First-principles data

formula; symmetry; system; theory; remark; result
O vacancy near the amorphous Al2O3/amorphous InGaZnO4 interface; -; 5.1 Å deep in the a-InGaZnO4 layer measured from interface 1, bonded to 2 Ga and 2 Zn; HISS; "one site in one model; includes a wider rearrangement of the stack; not converged with the cell's size; a lower structure may be missing; the same calculation in HSE06 missed its lab check"; effective correlation energy U (negative for negative-U behavior), charge state +1 -1.89 eV
NiAsSe; P213; r2SCAN structure; r²SCAN; -; average Fermi velocity 4.16 ×10⁵ m/s
isolated H⁰–Lu⁰ atom pair; -; most stable electronic state found, E = 0 for the dissociated atoms; scalar-relativistic LDA; not checked against measurements; "interatomic potential at 0.07 Å 7825.1 eV; interatomic potential at 0.1 Å 4466.6 eV; interatomic potential at 0.125 Å 3068.3 eV; interatomic potential at 0.15 Å 2210.7 eV; interatomic potential at 0.2 Å 1240.1 eV; interatomic potential at 0.25 Å 749.8 eV"
wurtzite-type GaN; -; ε = 0% (biaxial), (0001) film, collective wurtzite-to-wurtzite inversion via the layered-hexagonal geometry; r2SCAN+rVV10; -; "½ΔP on switching, c-axis component 134.2 μC cm⁻²; anion switching displacement relative to the cations (mean) 1.276 Å; mean effective charge of an anion over its switching displacement -2.97 e"